Computed values

| Formula | System | Method | Remark | Result |
|---|---|---|---|---|
| TiN(111) with the next N layer sites fully taken by O and one third of the O capped with H | band of the Si-O stretch of O bonded to Si and three Ti (mixed with the symmetric Ti-O stretch of O bonded to Si and three Ti; one mode per cell) at the reacting site after the step O-H* + SiMe3(NMe2) → O-SiMe3* + HNMe2, 0.9 nm² per periodic cell | rev-vdW-DF2 | not checked against measurements; an idealized termination; the product may have lower forms | infrared intensity I⊥ (per cell, field perpendicular to the surface plane) 98 km/mol |
| β-Si3N4(0001) functionalized with NH2 at 6.0/nm² and NH at 6.0/nm² | band of the antisymmetric N-H stretch of hydrogen-bonded NH2 bonded to Si (one mode per cell) at the reacting site after the step N-H* + Ru(EtCp)(dmpd) → N-Ru(EtCp)* + Hdmpd (dmpd = 2,4-dimethylpentadienyl), 1.5 nm² per periodic cell | rev-vdW-DF2 | not checked against measurements; the product may have lower forms | infrared intensity I⊥ (per cell, field perpendicular to the surface plane) 15 km/mol |
| OH-terminated α-cristobalite SiO2(101) with 4.9 single Si-OH groups per nm² | band of the bend of OH bonded to Si (mixed with the Si-O stretch of OH bonded to Si; the lower in wavenumber of 2 such; one mode per cell) at the reacting site after the step O-Hf(C5H5)(OH)2* + H2O → O-Hf(OH)3* + CpH (earlier: HfCp(NMe2)3 binds at O-H and loses NMe2 as HNMe2, then H2O replaces the grafted group's NMe2 with OH, releasing HNMe2 (twice)), 1.6 nm² per periodic cell | DFT (PBEsol) | not checked against measurements; the product may have lower forms; rough, from few k-points | IR intensity per cell summed over both in-plane directions 28 km/mol |
| amorphous InGaZnO4 surface model (OH coverage = 6.9 nm⁻²) | band of the bend of OH bonded to two Zn (the higher in wavenumber of 2 such; one mode per cell) at the reacting site before the step O-H* + O-ZnEt* → (O)2Zn* + C2H6 (earlier: ZnEt2 binds at O-H and loses Et as C2H6), 1.2 nm² per periodic cell | DFT (PBEsol) | not checked against measurements; one small patch, and a learned potential made the glass; rough, from few k-points | IR intensity per cell summed over both in-plane directions 160 km/mol |
| otherwise H-covered Si(110) | band of the bend of SiH bonded to three Si (8 modes per cell) at the reacting site after the step GeCl4(g) → GeCl3* + Cl* (at two bonded surface atoms (bare Si and bare Si)), 1.3 nm² cell | rev-vdW-DF2 | not checked against measurements; the product may have lower forms | infrared intensity I⊥ (per cell, field perpendicular to the surface plane) 3.4 km/mol |
| bare (111)-oriented Al | band of the antisymmetric deformation of CH3 bonded to Si (6 modes per cell) at the reacting site after the step SiMe3(NMe2) → SiMe3* + NMe2*, 1.1 nm² per periodic cell | r²SCAN+rVV10 | not checked against measurements; the product may have lower forms | infrared intensity I⊥ (per cell, field perpendicular to the surface plane) 1.4 km/mol |
| bare Ir(111) | band of the symmetric C-H stretch of CH3 bonded to Ir (one mode per cell) at the reacting site after the step Pt(MeCp)Me3 → Pt(MeCp)Me2* + Me*, 1.0 nm² cell | DFT (PBEsol) | not checked against measurements; other bonds also changed, which the equation doesn't show; the product may have lower forms | infrared intensity I⊥ (per cell, field perpendicular to the surface plane) 4.6 km/mol |
| adsorbate-free Si0.75Ge0.25(001)-2×1 | band of the Si-Si stretch of SiH bonded to two Cl and Si (mixed with the symmetric Si-Cl stretch of Cl bonded to Si; motion of the slab's own bonds; one mode per cell) at the reacting site after the step SiH2Cl2(g) → SiHCl2* + H* (at the two atoms of one dimer (bare Si and bare Si)), 2.4 nm² per periodic cell | DFT (PBEsol) | not checked against measurements; the product may have lower forms | infrared intensity I⊥ (per cell, field perpendicular to the surface plane) 4.7 km/mol |
| H-terminated Si0.5Ge0.5(100)-(2×1) (one H per dimer atom) | band of the symmetric C-H stretch of CH3 bonded to N (2 modes per cell) at the reacting site after the step Si-H* + Hf(NEtMe)4 → Si-Hf(NEtMe)3* + HNEtMe, 1.2 nm² per periodic cell | rev-vdW-DF2 | not checked against measurements; one random arrangement of the alloy; the product may have lower forms | infrared intensity I⊥ (per cell, field perpendicular to the surface plane) 4.7 km/mol |
| bare (111)-oriented Rh | band of the antisymmetric Rh-N stretch of N bonded to two C and two Rh (mixed with the skeletal bend at N bonded to two C and two Rh; one mode per cell) at the reacting site after the step SiMe3(NMe2) → SiMe3* + NMe2*, 1.0 nm² per periodic cell | rev-vdW-DF2 | not checked against measurements; the product may have lower forms | infrared intensity I⊥ (per cell, field perpendicular to the surface plane) 0.0 km/mol |
| La2O3(0001) (hexagonal, hydroxylated, 10.0 OH/nm²) | band of the bend of OH bonded to three La (the highest in wavenumber of 3 such; one mode per cell) at the reacting site before the step O-HfCl3* + H2O → O-HfCl2(OH)* + HCl (earlier: HfCl4 binds at O-H and loses Cl as HCl), 1.2 nm² per periodic cell | DFT (PBEsol) | not checked against measurements; one of several forms of this termination | infrared intensity I⊥ (per cell, field perpendicular to the surface plane) 0.2 km/mol |
| Ru(0001) with hcp-site O at one-quarter-monolayer coverage in a (2×2) arrangement | band of the rock of CH2 bonded to C and two Ru (one mode per cell) at the reacting site after the step ZnEt2 → ZnEt* + Et*, 1.0 nm² per periodic cell | rev-vdW-DF2 | not checked against measurements; the product may have lower forms | infrared intensity I⊥ (per cell, field perpendicular to the surface plane) 1.1 km/mol |